Computed values

formula  space group  system  method  remark  result
trigonal AlGa3N4  P3m1, #156  +1.6% axial strain in the [0001] direction  GLLB-SC  -  directional harmonic mean hole mass ⟨1/mh*⟩⁻¹ 0.670 m_0
Cs3NaAu2Sb2  Pm  -  DFT-r2SCAN  doubtful  directional harmonic mean hole mass ⟨1/mh*⟩⁻¹ 1.639 m_0
orthorhombic GaInSSe  Pmn2_1, #31  biaxially strained by -2% in the (001) plane  DFT-PBEsol  doubtful: it relaxed to a cell whose proportions differ from the given one's by over 8%  directional harmonic mean hole mass ⟨1/mh*⟩⁻¹ 0.312 m_0; E_strain 4.568 meV atom⁻¹; average of the two in-plane principal stresses (tension taken as positive) -1.500 GPa
CaIrO3-type magnesium metasilicate  -  -  TPSS  doubtful  directional harmonic mean hole mass ⟨1/mh*⟩⁻¹ 1.086 m_0
CO2-III  Cmce  at 4 GPa  r²SCAN+D3(BJ)  -  directional harmonic mean hole mass ⟨1/mh*⟩⁻¹ 2.138 m_0
Ga2Se2Te  I41md  -  SOGGA  -  directional harmonic mean hole mass ⟨1/mh*⟩⁻¹ 0.356 m_0
cubic calcium pyrotantalate  Fd-3m, #227  +1% axial strain in the [110] direction  DFT-PBEsol  -  directional harmonic mean hole mass ⟨1/mh*⟩⁻¹ 1.595 m_0; E_strain 0.936 meV atom⁻¹; uniaxial stress (tension positive) 2.524 GPa
rhombohedral cesium hexabromotantalate(V)  R-3, #148  -  DFT-PBEsol  -  directional harmonic mean hole mass ⟨1/mh*⟩⁻¹ 1.834 m_0
NaGaCr2O8  C2/m  +2.4% biaxial strain in the (100) plane  DFT-r2SCAN  doubtful  directional harmonic mean hole mass ⟨1/mh*⟩⁻¹ 2.188 m_0
BeAs2  C2/c  at 12 GPa  DFT-PBEsol  doubtful: the gap is so narrow that the bands may be inverted  directional harmonic mean hole mass ⟨1/mh*⟩⁻¹ 0.146 m_0
rhombohedral InKI3  R3, #146  -  DFT-PBEsol  -  directional harmonic mean hole mass ⟨1/mh*⟩⁻¹ 0.695 m_0; modulus of rigidity (Hill average) 4.87 GPa; VRH Young's modulus 13.13 GPa; elastic stiffness c11 22.41 GPa; elastic stiffness c12 12.83 GPa
triclinic BaSi7P10  P1, #1  -  DFT-PBEsol  -  directional harmonic mean hole mass ⟨1/mh*⟩⁻¹ 0.841 m_0